Within PET-OMAD-S (machine-learned potential), Cs₂Sn₄Cl₅Br₅ (space group Cm, #8) (+2.4% uniaxial strain along [100], other dimensions held) is found to have an energy difference ΔE with respect to the unstrained lattice of 1.637 meV per atom and an applied uniaxial stress (σ > 0 for tension) of 0.555 GPa.